First-principles data

At the PET-MAD-S 1.6 (machine-learned potential) level, the (100) surface of Li2GeF6 (P4_2/mnm, No. 136) (thickness t = 9.2 Å) shows a surface energy per unit area of 0.97 J m-2. At the DFT-PBEsol level, the (10-11) surface of Au8AgZn6 (R-3) (11.9 Å film) (remark: doubtful: the cells may differ in a second way, such as a distortion that only some of them made, so their differences needn't come from the stated change) shows a work function of 4.51 eV. At the r2SCAN+rVV10 level, a two-dimensional structure of Hf2Zr3S7Se3 (Cm, No. 8) (1L) (remark: doubtful) shows an electron effective mass m* of 0.49 m0. At the DFT-HSE06 level, gold replacing copper (Au_Cu) (4-fold site) in Cu3InO6 (C2/m, No. 12) (on 1 of 9 sublattice sites) shows a DOS within ~0.4 eV of E_F of 0.003 states/eV per atom, a total spin magnetic moment of the cell of 12 μB and a largest single-site spin moment (m_max) of 1.081 μB. At the optPBE-vdW level, a (110) surface slab of Ca2Pd3 (≈9 Å thick, Ca → Sr substitution at the outermost Ca sites) shows a computed electronic band gap of 0.00 eV. According to optPBE-vdW, zirconium replacing tantalum (Zr_Ta) (site 1 of 2) in TiTa2NbC4 (P4mm, No. 99) (on 1 of 8 sublattice sites) has a substitution energy E_sub of -0.54 eV. At the DFT-PBEsol level, a neutral vacancy on the iron sublattice (V_Fe) in SrFeO2Cl (C2/m, No. 12) (supercell of 30 atoms) (remark: not the ground state; doubtful: the moment doesn't fit the electron count, so bands are partly filled on this k-mesh) shows a DOS within ~0.4 eV of E_F of 0.342 states/eV per atom, a DOS spin polarization near E_F of -29.95 %, a total spin magnetic moment of the cell of 19.12 μB and a largest single-site spin moment (m_max) of 3.130 μB. At the MEAM (force field) level, the (100) surface of Mn2Fe3 (C2/m, No. 12) (thickness t = 17.2 Å) shows a surface energy per unit area of 1.86 J m-2. At the HSE06+D3(BJ) level, a two-dimensional structure of Te2SeO7 (Pmn2_1, No. 31) (2 monolayers) shows a computed electronic band gap of 4.48 eV. According to DFT-r2SCAN, a (110) surface slab of Ba2Zn (≈12 Å thick, Ba → Sr substitution at the outermost Ba sites) has a DOS within ~0.2 eV of E_F of 0.955 states/eV per atom. At the DFT-r2SCAN level, Hf substituting for Zr in ZrPt6Sn (P4/mmm) (1 in 4) shows a DOS within ~0.4 eV of E_F of 0.295 states/eV per atom. At the N12 level, a neutral O interstitial in Ag3MnP2O8 (P-1) (42-atom cell) shows a largest single-site spin moment (m_max) of 3.559 μB. At the DFT-HSE06 level, the (11-20) surface of Na2Li2SrP2 (R-3m, No. 166) (thickness t = 4.4 Å) shows an IP of 3.20 eV. At the DFT-HSE06 level, the (11-20) surface of AgAlSe2 (R-3m) (3.7 Å film) shows a surface energy per unit area of 0.05 J m-2. At the DFT-PBEsol level, the (0001) surface of MnPt2Sn4 (R-3m, No. 166) (thickness t = 9.1 Å) shows a magnetization M of 0.48 μB per atom. At the r2SCAN+rVV10 level, chromium replacing copper (Cr_Cu) (2-fold site) in paramelaconite (Cu4O3) (on 1 of 16 sublattice sites) (remark: doubtful: differences from other cells or methods may come from unequal k-meshes, smearings or other settings) shows a largest single-site spin moment (m_max) of 3.271 μB. At the DFT-r2SCAN level, neutral oxygen at an interstitial site (O_i) in In5AlPSb5 (P1, No. 1) (supercell of 36 atoms) shows a largest displacement of a host atom of 0.615 Å. According to HSE12, the (001) surface of Co4AgSe8 (F-43m, No. 216) (thickness t = 10.0 Å) has a DOS within ~0.2 eV of E_F of 0.292 states/eV per atom. At the DFT-r2SCAN level, Ag5AuO4 (C2/m, No. 12) shows an atomic volume of 16.6 Å3/atom. At the DFT-r2SCAN level, hafnium replacing vanadium (Hf_V) in ZrV2O7 (Pa-3, No. 205) (on 1 of 8 sublattice sites) shows a lattice parameter a of 8.975 Å, an average distance from the dopant site to its 4 nearest neighbors of 1.927 Å and a ΔV_atom/V_atom of 2.066 %. According to PET-MAD-S 1.6 (machine-learned potential), the (100) surface of LaCu2P2 (I4/mmm) (7.7 Å film) has a surface energy per unit area of 1.18 J m-2. According to DFT-r2SCAN, BaSrCaRuO6 (F-43m, No. 216) (remark: not the ground state; doubtful: the cell and its end members may not have kept one structure) has a ΔH_mix relative to Ba2CaRuO6 (Fm-3m) and Sr2CaRuO6 (Fm-3m) of 3.518 meV per atom. According to DFT-r2SCAN, the (10-10) surface of Fe6Ge2P (P-62m, No. 189) (thickness t = 10.9 Å) has a magnetization M of 1.52 μB per atom. At the DFT-HSE06 level, the (010) surface of MgZn2Te3 (Cc, No. 9) (thickness t = 19.8 Å) shows a computed electronic band gap of 2.66 eV. According to PET-MAD-S 1.6 (machine-learned potential), the (101) surface of WNi3Zn2 (P4/mmm, No. 123) (thickness t = 10.3 Å) has a surface energy per unit area of 2.44 J m-2. According to DFT (LDA), ScNi2Sb (P63/mmc) (remark: doubtful: the average over energy may be far from the value at the Fermi level itself, and can even change the other way) has a DOS within ~0.2 eV of E_F of 0.679 states/eV per atom. According to HSEsol, Hf2Ti2SSe7 (P3m1, No. 156) (remark: doubtful: the average over energy may be far from the value at the Fermi level itself, and can even change the other way) has a DOS within ~0.4 eV of E_F of 0.070 states/eV per atom. According to DFT-r2SCAN, the (010) surface of Zr2Ta2MoC5 (Imm2) (4.5 Å film) has a nearest-neighbor distance averaged over all atoms of 2.156 Å, a vertical distance between the film's topmost and bottommost nuclei of 2.676 Å and a minimum interatomic distance of 2.053 Å. At the r2SCAN+D3(BJ)-ATM level, iodine replacing tellurium (I_Te) in Zn4Se3Te (Pmm2, No. 25) (on 1 of 4 sublattice sites) shows a substitution energy E_sub of 0.95 eV. According to mBEEF, YbMn2Ge2 (I4/mmm) (remark: 4f levels left out) has a computed electronic band gap of 0.00 eV. According to mBEEF, TaCo (P6_3/mmc, No. 194) has a DOS within ~0.4 eV of E_F of 1.099 states/eV per atom. According to r2SCAN+rVV10, the (100) surface of Gd2S3-type Sc2O3 (thickness t = 11.2 Å) has a surface energy per unit area of 1.03 J m-2.